Calculated properties

| crystal | symmetry | functional | bare intraband plasma frequency ħω_p [eV] | smallest principal Drude plasma energy ħω_p [eV] | ħω of the lowest plasmon [eV] | solar absorptivity of the opaque material [%] | T_vis of a 10 nm film [%] | hyperbolic bandwidth [eV] |
|---|---|---|---|---|---|---|---|---|
| orthorhombic Ti2Ni3Ir3 | Pmmm | r²SCAN | 3.86 | 3.70 | 23.71 | 37 | 8 | 0.00 |